First-principles data

We ran LC-ωPBE-D3(BJ)/SMD//B3LYP-D4 on HF-mediated B–N bond scission in the SiBN model cluster B(OH)2-NHSiH3 in water (3 additional explicit water molecules, 1 M etchant, associative mechanism) (remark: this method missed its lab check; the change with temperature is unreliable) and found that its log10 of the Eyring rate per bond in s⁻¹ (80 °C, 1 mol/L of etchant) is 0.7.
When the aqueous oxidation of the Si-C bond of Si(OH)3-CH3 (a cluster model of a low-k organosilicate) by H2O2 with F⁻ (3 further explicit waters, etchant at 1 mol/L, its parts already together, multistep oxidation) is calculated with PBE0-D3(BJ)/SMD//B3LYP-D4 (remark: this method missed its lab check; the change with temperature is unreliable), the log10 of the Eyring rate per bond in s⁻¹ (80 °C, 1 mol/L of preassociated etchant) is -10.0.
When Ga–O bond cleavage in the gallium silicate cluster model [Ga(OH)3–OSi(OH)3]⁻ by aqueous HCl (3 more waters included explicitly, 1 mol dm⁻³ etchant with its components already associated, metal first takes up the new ligand) is calculated with r²SCAN-D4/SMD//B3LYP-D4 (remark: this method missed its lab check; the change with temperature is unreliable; the metal has fewer neighbors than in many solids, so may react far more easily than its film; the metal may hold too few waters; ωB97M-V's barriers on metals are below measured ones; forms with a further bridge, which can be much lower, were left out), the log10 of the Eyring rate per bond in s⁻¹ (80 °C, 1 mol/L of preassociated etchant) is 7.7.
We ran LC-ωPBE-D3(BJ)/SMD//B3LYP-D4 on the oxidative attack of CH3C(O)OOH on the Si–H bond of the SiGe model cluster Si(GeH3)(SiH3)(OH)-H in aqueous solution (microsolvated by 3 additional H2O, c(etchant) = 1 mol/L, oxidation in multiple steps) (remark: this method missed its lab check; the change with temperature is unreliable) and found that its log10 of the Eyring rate per bond in s⁻¹ (80 °C, 1 mol/L of etchant) is -6.0.
When aqueous-phase Sn–O bond scission in the SnO2 cluster model Sn(OH)3-OSn(OH)3 by CH3COOH (3 additional explicit waters, etchant concentration 1 mol/L, via initial coordination of the entering group to the metal) is calculated with ωB97M-V/C-PCM//B3LYP-D4 (remark: this method missed its lab check; the change with temperature is unreliable; the metal has fewer neighbors than in many solids, so may react far more easily than its film; the metal may hold too few waters; ωB97M-V's barriers on metals are below measured ones; forms with a further bridge, which can be much lower, were left out), the log10 of the Eyring rate per bond in s⁻¹ (80 °C, 1 mol/L of etchant) is 5.1.
We ran PBE0-D3(BJ)/SMD//B3LYP-D4 on In-N bond breaking by H2O in the water-solvated InCl2(H2O)-NH2 cluster model of InN (hydrolysis in pure water, 3 additional explicit water molecules) (remark: this method missed its lab check; the change with temperature is unreliable; the metal has fewer neighbors than in many solids, so may react far more easily than its film; the metal may hold too few waters; ωB97M-V's barriers on metals are below measured ones) and found that its log10 of the Eyring rate per bond in s⁻¹ (80 °C, in pure water) is 4.2 and its log10 of the Eyring rate per bond in s⁻¹ (160 °C, in pure water) is 4.2.
When aqueous Si-N scission with F⁻ as the etching species (Si(CH3)3-NHSiH3 cluster for SiCN) (direct reaction in 1 M etchant without forming an adduct, 3 extra explicit solvent waters) is calculated with ωB97M-V/C-PCM//B3LYP-D4 (remark: this method missed its lab check; the change with temperature is unreliable; ωB97M-V's Si-N barriers are far below those from measured etch rates), the log10 of the Eyring rate per bond in s⁻¹ (80 °C, 1 mol/L of etchant) is -5.3.
We ran PBE0-D3(BJ)/SMD//B3LYP-D4 on the aqueous cleavage of the Ge-S bond of Ge(OH)3-SGeH3 (a cluster model of sulfur-passivated germanium) by H3PO4 (3 further explicit waters, etchant at 1 mol/L, associative path) (remark: this method missed its lab check; the change with temperature is unreliable) and found that its log10 of the Eyring rate per bond in s⁻¹ (80 °C, 1 mol/L of etchant) is 0.1 and its log10 of the Eyring rate per bond in s⁻¹ (160 °C, 1 mol/L of etchant) is 0.3.
We ran r²SCAN-D4/SMD//B3LYP-D4 on the aqueous cleavage of the Si-C bond of Si(OH)3-C≡CH (a cluster model of a low-k film, as made or after a plasma) by F⁻ (3 further explicit waters, etchant at 1 mol/L, associative path) (remark: this method missed its lab check; the change with temperature is unreliable; B3LYP-D4 and ωB97M-V disagree, so the saddle may be misplaced) and found that its log10 of the Eyring rate per bond in s⁻¹ (80 °C, 1 mol/L of etchant) is 4.2.
We ran LC-ωPBE-D3(BJ)/SMD//B3LYP-D4 on the combined attack of HF and H3O⁺ on a Si(OH)3-OSi(OH)3 cluster representing SiO2 with Si–O bond rupture in aqueous medium (extra explicit H2O: 3, etchant: 1 mol/L, preassociated, mechanism: associative) (remark: this method missed its lab check; the change with temperature is unreliable) and found that its log10 of the Eyring rate per bond in s⁻¹ (80 °C, 1 mol/L of preassociated etchant) is 1.7.
When the Si(SiH3)(OH)2-SiH3 + CH3CO3H reaction (aqueous Si-Si oxidation, cluster model of Si) (microsolvated by 3 additional H2O, c(etchant) = 1 mol/L, oxidation in multiple steps) is calculated with DLPNO-CCSD(T)/CBS//B3LYP-D4 plus ωB97M-V/SMD solvation (remark: this method missed its lab check; the change with temperature is unreliable), the log10 of the Eyring rate per bond in s⁻¹ (80 °C, 1 mol/L of etchant) is -0.6.
We ran PBE0-D3(BJ)/SMD//B3LYP-D4 on hydrolysis of the Si–O bond in Si(OH)3-OGa(OH)2(H2O) (gallium silicate cluster model) by water in aqueous solution (associative mechanism, in pure water, 3 extra water molecules treated explicitly) (remark: this method missed its lab check; the change with temperature is unreliable; the metal has fewer neighbors than in many solids, so may react far more easily than its film; the metal may hold too few waters; forms with a further bridge, which can be much lower, were left out) and found that its log10 of the Eyring rate per bond in s⁻¹ (80 °C, in pure water) is 0.8 and its log10 of the Eyring rate per bond in s⁻¹ (160 °C, in pure water) is 2.7.
We ran ωB97M-V/C-PCM//B3LYP-D4 on the aqueous cleavage of the Si-O bond of SiH-O at a corner of the cage Si4O6, whose other corners bear H (a cluster model of hydrogen silsesquioxane) by HF with H3O⁺ (extra explicit H2O: 3, etchant: 1 mol/L, preassociated, mechanism: associative) (remark: this method missed its lab check; the change with temperature is unreliable) and found that its log10 of the Eyring rate per bond in s⁻¹ (80 °C, 1 mol/L of preassociated etchant) is 2.4.
When the GeF3-SiH3 + HO2⁻ reaction in aqueous solution (Ge–Si bond oxidation, SiGe cluster model) (microsolvated by 3 additional H2O, c(etchant) = 1 mol/L, oxidation in multiple steps) is calculated with LC-ωPBE-D3(BJ)/SMD//B3LYP-D4 (remark: this method missed its lab check; the change with temperature is unreliable; ωB97M-V's barriers for Ge and SiGe are far above those from measured etch rates), the log10 of the Eyring rate per bond in s⁻¹ (80 °C, 1 mol/L of etchant) is -0.4.
We ran LC-ωPBE-D3(BJ)/SMD//B3LYP-D4 on the aqueous cleavage of the Si-N bond of Si(NHSiH3)3-NH2 (a cluster model of silicon nitride) by two HF (3 further explicit waters, etchant at 1 mol/L, its parts already together, associative path) (remark: this method missed its lab check; the change with temperature is unreliable; ωB97M-V's Si-N barriers are far below those from measured etch rates) and found that its log10 of the Eyring rate per bond in s⁻¹ (80 °C, 1 mol/L of preassociated etchant) is 7.8.
When the aqueous oxidation of the Al-Sb bond of Al(OH)2(H2O)-SbH2 (a cluster model of AlSb) by Br2 (3 further explicit waters, etchant at 1 mol/L, one-step oxidation) is calculated with PBE0-D3(BJ)/SMD//B3LYP-D4 (remark: this method missed its lab check; the change with temperature is unreliable; the metal has fewer neighbors than in many solids, so may react far more easily than its film; the metal may hold too few waters; ωB97M-V's barriers on metals are below measured ones), the log10 of the Eyring rate per bond in s⁻¹ (80 °C, 1 mol/L of etchant) is 6.6.